Calculated properties

Ba2ZnAsBi [Ima2] by HSE06@PBE -> computed bandgap 0.9 eV